Calculated properties

BiCl3 (space group Pnma) / r2SCAN+D4 / calculated minimum direct band gap 3.90 eV
K3PdP2I (space group Cmcm) / hybrid DFT (HSE06) / calculated minimum direct band gap 2.18 eV
LiPN2 (space group Pna2_1) / hybrid DFT (HSE06) / calculated minimum direct band gap 6.75 eV
CsCuCl3 (space group P4/m) / r2SCAN+rVV10 / calculated minimum direct band gap 1.27 eV [measured: CsCuCl3 (hexagonal, P6122): optical gap 2.2 eV (film, 298 K, direct, UV-Vis Tauc plot)]